First-principles data

r²SCAN predicts that YAlGa6N8 [C2/m] has a V/N of 10 Å3/atom.
PBE+D3(BJ) gives hexagonal TiMoSe<sub>2</sub>S<sub>2</sub> [P-6m2] a cell length a of 3.273 angstrom, a cell parameter along the c axis of 12.29 angstrom, a mass density of 5.330 g/cm³, a mean nearest-neighbour distance of 2.474 angstrom, a shortest Se–neighbor distance in the first coordination shell of 2.521 angstrom and a d<sub>max</sub> from Se to its first coordination shell of 2.521 angstrom.
GGA-PBEsol gives cubic V<sub>6</sub>PtPd [Pm-3] (+1.5% biaxial strain parallel to (001)) a near-Fermi-level density of states (DOS, window half-width ≈ 0.2 eV) of 1.415 states/eV per atom, an energy difference ΔE with respect to the unstrained lattice of 7.899 meV per atom and a direction-averaged in-plane stress σ<sub>ip</sub> (positive for tension) of 6.329 GPa.
MACE-MPA-0 (machine-learned potential) gives SrHfFe2Ga10 [Pmmm] a frequency of the lowest Γ-point optical mode (negative values denote imaginary frequencies) of 42.51 1/cm.